Computed values

diffusion of the Co vacancy along the coincidence interface of B20 CoSi(001) with Ru(0001), 5:15 lattice match, 11.6° rotation, strains of 2.5% and -1.4% in Ru by RPBE (remark: the same calculation in r2SCAN missed its lab check; an idealized interface; not relaxed in its magnetic state; the interface was relaxed in a higher electronic state) → E_segr vs the same defect in bulk CoSi (<0 = bound) -0.64 eV
4H-silicon carbide, Cᵢ–Oᵢ center, net magnetization 0 μB (q = +2), 1 μB (q = +1) by HISS + one-dimensional multiphonon theory with HSE06 coupling (remark: from an extrapolated curve; other routes probably dominate; such values missed their lab check badly, and real capture can be far faster) → direct multiphonon-emission cross section for conduction-band electron capture at 300 K, q = +2 3.7e-24 cm²
encounter complex in the gas-phase protolytic reaction of InCl₃ with CH₃SH yielding In(CH₃S)Cl₂ and HCl, S = 0 by ωB97X-D3(BJ) → entropy change from the isolated reactants at 298 K and 1 bar -145.1 J/(mol K), Hirshfeld charge of the first reactant fragment -0.32 e
C on O's site with added H near the interface of amorphous Al2O3 on β-Ga2O3(-201), β-Ga₂O₃, 0.8 Å from interface 1 by HISS (remark: one site in one model; a metastable level in HSE06; the passivant doesn't stay bonded at the defect; includes a wider rearrangement of the stack; the same calculation in HSE06 missed its lab check) → (+4/+3) charge transition level above the VBM of β-Ga₂O₃ 2.82 eV, (+3/+2) charge transition level above the VBM of β-Ga₂O₃ 4.41 eV
amorphous In-Zn-O with In:Zn = 1:1, O atom (bonded to 4 In; 3.98 Å from the defect) at an O vacancy holding two H (charge +2; as one H on metal and a hydroxyl; the missing O was bonded to 2 In and 2 Zn; nearest metals Zn at 1.9 Å, In at 2.1 Å, Zn at 2.6 Å, In at 3.0 Å and In at 3.6 Å) by LAK on r2SCAN geometries (remark: such values missed their lab check; a learned potential made the glass; the sign means little, as η is near 1) → ¹⁷O quadrupole coupling constant (C_Q) 1.28 MHz
isolated W adatom on strained Cu(100) (in-plane εxx = εyy = −3%) by r2SCAN+rVV10 (remark: functionals disagree on its spin) → nearest-neighbor Cu distance at the saddle point of the minimum-barrier hop 2.41 Å, adatom height at the transition state of the easiest hop, relative to the clean surface's outermost atom 1.93 Å, QTAIM (Bader) charge at the saddle point of the lowest-barrier hop 0.24 e, absolute Hirshfeld spin moment of the adatom at the saddle point of the easiest hop 3.82 μ_B
gaseous SeMe2, name: dimethylselenium by G0W0@ωB97X-D3(BJ)//ωB97X-D3(BJ) → EB of occupied level 1 (numbered from the HOMO, degenerate levels grouped) 8.3 eV, EB of occupied level 2 (numbered from the HOMO, degenerate levels grouped) 11.1 eV, EB of occupied level 3 (numbered from the HOMO, degenerate levels grouped) 12.3 eV, EB of occupied level 4 (numbered from the HOMO, degenerate levels grouped) 14.6 eV, EB of occupied level 5 (numbered from the HOMO, degenerate levels grouped) 15.2 eV, EB of occupied level 6 (numbered from the HOMO, degenerate levels grouped) 19.5 eV
an O vacancy in amorphous Ga-Zn oxide (Ga:Zn = 1:1), mean over sites by DD-PBE0 + transition-state theory with r2SCAN prefactors (remark: a learned potential made the glass; not checked against measurements; in r2SCAN it would probably ionise first at most sites; a larger cell would probably lower r2SCAN's barrier at some sites) → base-10 logarithm of the transition-state-theory rate (per second) for the lowest-barrier vacancy hop, q = 0, 100 °C -12.7, base-10 logarithm of the transition-state-theory rate (per second) for the lowest-barrier vacancy hop, q = 0, 250 °C -5.1, base-10 logarithm of the transition-state-theory rate (per second) for the lowest-barrier vacancy hop, q = 0, 400 °C -0.9
near-interface O_i at the Al₀.₂₅Ga₀.₇₅N(0001)/Al₂O₃ interface, 0.5 Å into the Al0.25Ga0.75N from interface 1, the Ga face, (0001), of Al0.25Ga0.75N against Al2O3, bonded to 1 Al + 3 Ga at charge +2, bonded to 1 Al + 2 Ga at charge -2, Fermi level at the VBM of Al0.25Ga0.75N, against O2 molecules by DFT-r2SCAN (remark: one site in one model; includes a wider rearrangement of the stack; the defect moves or rebonds away from this site; not checked against measurements) → defect formation energy in charge state +2 -0.59 eV, defect formation energy in charge state +1 -0.16 eV
hydroxylated α-cristobalite SiO₂(101) (single silanols, 4.9 OH/nm²), band of the Si-O stretch of O bonded to Hf and Si (one mode per cell) at the reacting site after the step O-H* + HfCp2Me2 → O-Hf(C5H5)2Me* + CH4, cell area 1.6 nm² by rev-vdW-DF2 (remark: not checked against measurements; the product may have lower forms) → out-of-plane IR intensity per cell 72 km/mol
hydroxylated α-Al2O3(0001), with 15.3 bridging OH per nm², band of the rock of CH3 bonded to N (mixed with the bend of OH bonded to two Al; antisymmetric N-C stretch of CH3 bonded to N; the 2nd highest in wavenumber of 3 such; 2 modes per cell) at the reacting site after the step O-H* + SiMe2(NMe2)2 → O-SiMe2(NMe2)* + HNMe2, 1.4 nm² cell by r2SCAN+rVV10 (remark: the product may have lower forms) → band composition (share of the assigned motion) 55 %
amorphous In-Ga-O with In:Ga = 2:1, O atom (bonded to 2 In and 2 Ga; 3.77 Å from the defect) at an O vacancy holding one H (charge +1; as H on metal; the missing O was bonded to 1 In and 2 Ga; nearest metals Ga at 1.8 Å, Ga at 2.0 Å, In at 2.6 Å, In at 3.3 Å and In at 3.3 Å) by DFT-r2SCAN (remark: such values missed their lab check; a learned potential made the glass) → ¹⁷O quadrupole coupling constant (C_Q) -2.82 MHz, quadrupolar asymmetry 0.57
one Al adatom on strained Ag(111) (εxx = εyy = +1.5%) by transition-state theory on RPBE with r2SCAN+rVV10's prefactor (remark: not checked against measurements; only a scale, as the barrier is under 3 kT) → hop frequency per pathway in the easiest direction at 25 °C 7.4e+11 s⁻¹, hop frequency per pathway in the easiest direction at 100 °C 9.6e+11 s⁻¹, hop frequency per pathway in the easiest direction at 250 °C 1.3e+12 s⁻¹, hop frequency per pathway in the easiest direction at 400 °C 1.5e+12 s⁻¹
gaseous SiCpH, name: (cyclopentadienyl)hydridosilicon by binary-encounter-Bethe (BEB) theory on G0W0 levels//ωB97X-D3(BJ) (remark: not checked against measurements) → electron-impact total ionization cross section (TICS) at 70 eV 16.4 Å², electron-impact total ionization cross section (TICS) at 100 eV 15.5 Å², electron-impact total ionization cross section (TICS) at 200 eV 11.9 Å², electron-impact total ionization cross section (TICS) at 500 eV 6.77 Å², electron-impact total ionization cross section (TICS) at 1000 eV 4.06 Å²
C diffusion along the coincidence interface of Mo(110) with Ta-terminated WC-type TaN(0001), 15:14 surface unit cells, twist angle 0.4°, in-plane strain in TaN of 1.4% and -0.7% by DFT-r2SCAN (remark: this method missed its lab check; an idealized interface) → ΔE_sub of C relative to the most stable C state there 3.18 eV, interstitial C energy relative to the most stable C site there 0.00 eV
reaction Ir(C2H4)2(acac)* → Ir(C2H4)(acac)* + C2H4* on Ir(211) precovered with 2.2 Si per nm², 1.82 nm² cell, acac: acetylacetonate by harmonic transition-state theory on rev-vdW-DF2 (remark: this method missed its lab check on clean surfaces' barriers; only an estimate, as no saddle converged; may be too fast, as any rise to the separated fragments isn't counted) → log₁₀ of the surface reaction probability per collision from the gas phase at 300 °C 0.0
hafnium carbide (HfC) (Fm3̄m, cubic), Fᵢ diffusion, resting state: F_C + kicked-out C by RPBE + harmonic transition-state theory on rescaled r2SCAN geometries and vibrations (remark: not checked against measurements; most of the impurity would be trapped at vacancies, so a measured diffusivity would be lower; reaching this path from the most stable site may cost more) → base-10 logarithm of the diffusivity D (m²/s) at 100 °C -45.2, base-10 logarithm of the diffusivity D (m²/s) at 400 °C -28.5, base-10 logarithm of the diffusivity D (m²/s) at 800 °C -20.7, diffusion activation energy Q (from the slope of the Arrhenius plot at 400 °C) 2.78 eV, log₁₀[D₀/(m² s⁻¹)] at 400 °C -7.7
hexagonal La2O3 (P-3m1), Zr on La's site next to a vacancy of O, charge 0, spin 1/2, on the O site with 4 La at a mean 2.39 Å, about Cs symmetry, nucleus: La with 7 O at 2.36 to 2.69 Å, 3.99 Å from the atom with the most spin, mean of 2 alike by DFT-HSE06 (remark: hardly checked against measurements for such a metal; this charge is never the stable one; the orbital term is left out, and may be large; the isotropic part lacks core polarization) → ¹³⁹La isotropic hyperfine coupling constant 8.80 MHz, lanthanum-139 axial hyperfine parameter b (with A∥ = a + 2b) 0.45 MHz
the gas-phase protolysis SiClI3 + HI → SiI4 + HCl by r2SCAN-D4//ωB97X-D3(BJ) → enthalpy of reaction at 298 K 14.8 kJ mol⁻¹
HfO2 (Pca21), F on O's site next to Y on Hf's site, charge +1, spin 1/2, on the O site with 3 Hf at a mean 2.10 Å, about C1 symmetry, nucleus: O with 3 Hf at 2.04 to 2.28 Å, 2.39 Å from the atom with the most spin by DFT-HSE06 (remark: the electron may be partly the host's own) → Np↑ − Np↓ in the atom's PAW sphere 0.217 electrons
CH₂(ads) → CH(ads) + H(ads) on the Rh(100) surface by harmonic transition-state theory on rev-vdW-DF2 (remark: this method missed its lab check on barriers) → lg(k_fwd/s⁻¹) at 200 °C 13.0, lg(k_fwd/s⁻¹) at 300 °C 13.1, lg(k_fwd/s⁻¹) at 400 °C 13.1, log10(k_rev/s⁻¹) at 300 °C, per site at unit coverages 5.9
reaction NiCp(NO)(g) + 22/5 O2(g) → Ni(s) + 4 CO2(g) + CO(g) + 17/10 H2(g) + 1/2 N2(g) + 4/5 H2O(g) by optB88-vdW//rev-vdW-DF2 (remark: this method missed its lab check, putting depositions too far uphill) → electronic energy change of the reaction, ΔE -19.22 eV, reaction Gibbs energy at 200 °C with all gaseous species at partial pressures of 1 bar -21.02 eV, reaction Gibbs energy at 300 °C with all gaseous species at partial pressures of 1 bar -21.34 eV, reaction Gibbs energy at 400 °C with all gaseous species at partial pressures of 1 bar -21.67 eV
polar orthorhombic (Pca21) Hf₀.₅Zr₀.₅O₂ with Ti on 12.5% of the cation sites, epitaxially strained to the (111) plane of the polar phase at -2% biaxial strain, in its own lowest-energy orientation, single Hf₁₄Zr₁₄Ti₄O₆₄ SQS by r2SCAN+rVV10 (remark: not checked against measurements) → film energy relative to the polar orthorhombic phase (Pca2_1) film -0.4 meV per formula unit
the gas-phase dissociative electron attachment e⁻ + Ti(CH2tBu)Cl3 → Ti(CH2tBu)Cl2 + Cl⁻ by r2SCAN-D4//ωB97X-D3(BJ) (remark: not checked against measurements) → 0 K thermochemical threshold energy 0.96 eV